Simulation summary

With r2SCAN+rVV10, we obtain for Se-site-doped 2H-WSe₂ (P63/mmc) with an atomic ratio As/(Se + As) of 1% (3.2×10²⁰ cm⁻³) (bulk layered crystal, periodic array of neutral dopants, at the undoped r2SCAN+rVV10 lattice, site symmetry 3m) (remark: not checked against measurements) an average bond length around As of 2.542 Å, an off-centre displacement of arsenic of 0.04 Å and an average nearest-neighbor distance of the replaced atom in the undoped crystal of 2.533 Å.

Calculations on 3C-SiC (F-43m) with As on 6.25% of the C sites (3.0×10²¹ cm⁻³) (periodic array of neutral dopants, at the undoped r2SCAN lattice, site symmetry -43m) with DFT (r2SCAN) (remark: not checked against measurements) yield an average bond length around As of 2.198 Å, an off-centre displacement of arsenic of 0.00 Å and an average nearest-neighbor distance of the replaced atom in the undoped crystal of 1.887 Å.

Calculations on 4H-SiC (P63mc) with As on 0.781% of the C sites (3.8×10²⁰ cm⁻³) (periodic array of neutral dopants, site beside 4 Si (hexagonal), at the undoped r2SCAN lattice, site symmetry 3m) with DFT (r2SCAN) (remark: not checked against measurements; another form is close in energy, and other methods may prefer it) yield an average bond length around As of 2.197 Å, a shortest As nearest-neighbor distance of 2.193 Å, a max. As NN distance of 2.208 Å, an off-centre displacement of arsenic of 0.00 Å, an average nearest-neighbor distance of the replaced atom in the undoped crystal of 1.886 Å and a mean Δa/a0 (free cell) of 0.195 %.

With DFT (r2SCAN), we obtain for Si (Fd-3m) with As on 0.463% of the Si sites (2.3×10²⁰ cm⁻³) (periodic array of neutral dopants, at the undoped r2SCAN lattice, site symmetry -43m) (remark: not checked against measurements) an average bond length around As of 2.426 Å, an off-centre displacement of arsenic of 0.00 Å and an average nearest-neighbor distance of the replaced atom in the undoped crystal of 2.357 Å.